[BEEF-vdW] NiPt₃O₈ [No. 164] (remark: doubtful: it relaxed to a cell whose proportions differ from the given one's by over 8%): electron effective mass = 2.93 m_e
[r2SCAN+D3(BJ)-ATM] CdPSe₂S [No. 12], 2D sheet, 2 layers: electron effective mass = 0.21 m_e
[HISS] HfZrTi₂S₈ [No. 12] (remark: doubtful): electron effective mass = 0.63 m_e
[mBJ] Rb2CdNiF6 [Fm-3m] (remark: not the ground state): electron effective mass = 0.62 m_e
[LDA] LiRhSe₂ [No. 164] (remark: doubtful): electron effective mass = 0.25 m_e
[GGA-PBEsol] BaSrGa₄Te₈ [No. 21] (remark: doubtful: the gap is so narrow that the bands may be inverted): electron effective mass = 0.21 m_e
[rVV10] HgTeCl [P-1], sheet, 1 layer: electron effective mass = 0.26 m_e
[SCAN+rVV10] AcAt₃ [No. 176]: electron effective mass = 0.73 m_e